Calculated properties

Formula  Symmetry  System  Functional  Result  lab value
ilmenite LN  -  -  DFT-PBEsol  isotropic shear modulus μ (Hill approximation) 39.88 GPa; polycrystalline Young's modulus (Hill) 104.0 GPa; C11 219.7 GPa; C12 108.1 GPa; C13 20.89 GPa; C33 125.4 GPa  LiNbO3 (R3c): shear modulus 68 GPa, Young's modulus 170 GPa
ScYAlN3  Cc, monoclinic  -  DFT-r2SCAN  conduction-band effective mass 0.83 m₀  -
PdNiGe2  Pmn2_1, orthorhombic  -  DFT-PBE  a-axis lattice constant 3.524 Å; lattice constant b 5.664 Å; c-axis lattice parameter 6.096 Å; density 8.472 g/cc; average nearest-neighbour interatomic distance 2.437 Å; min. internuclear distance 2.429 Å  -
ordered W0.5Mo0.5C  P-3m1, trigonal  O incorporated on the C sublattice, on 1 of 18 sublattice sites  DFT (LDA)  a-axis lattice constant 2.877 Å; c-axis lattice parameter 5.692 Å; average distance from the impurity site to the 6 nearest atoms 2.232 Å; relative change in mean atomic volume -0.171 %  -